| Compound | Space group | Case | Functional | Theoretical widest DOS gap near the Fermi level EF [eV] | Theoretical E_gap (HOMO-LUMO) [eV] |
|---|---|---|---|---|---|
| Al5N3O3 | Pmm2, #25 | P_{O} (2-fold site), 1 out of 12 | r2SCAN+D3(BJ) | 1.656 | 1.656 |